DFT results

With r2SCAN + T-matrix and Boltzmann transport, we obtain for the point defect B_C in 3C-SiC (F-43m, No. 216) (1×10²⁰ cm⁻³ of defects in the -1 charge state, neglecting phonon-carrier scattering) (remark: this method missed its lab check on dopants that give free carriers; the defect's scattering is probably a little low; the change in the bonds probably reaches beyond the atoms calculated) a LTC at 300 K with a 20 nm boundary MFP of 36.5 W/m-K, a LTC at 300 K with a 100 nm boundary MFP of 105 W/m-K and a LTC at 300 K with a 1000 nm boundary MFP of 248 W/m-K.

With rev-vdW-DF2//r2SCAN+rVV10, we obtain for the reaction HfI4 → HfI4* (between the inhibitors) at a full inhibitor layer of ethanol (bound by EtOH → C2H5O* + ½ H2; 5.7 per nm²), less one molecule per cell, on clean Ru(0001) (lateral cell area: 1.57 nm²) (remark: not checked against measurements; the inhibitors move aside, over an unknown barrier) a reaction energy from the separated reactants to the adsorbed products of -2.96 eV.

Calculations on YZnSn (P6_3/mmc, No. 194) (structure optimized with r2SCAN) with HSE06 yield an average Fermi velocity of 6.21 ×10⁵ m/s.

With LAK on r2SCAN geometries, we obtain for an O atom (bonded to 1 In, 1 Ga and 1 Zn; 2.60 Å from the defect) at interstitial H (charge +1; as a hydroxyl; nearest metals Ga at 2.4 Å, In at 2.7 Å, In at 2.8 Å, Ga at 2.9 Å and Zn at 3.0 Å) in amorphous 2:1:1 indium-gallium-zinc oxide (remark: such values missed their lab check; a learned potential made the glass) a nuclear quadrupole coupling constant C_Q of ¹⁷O of 5.28 MHz.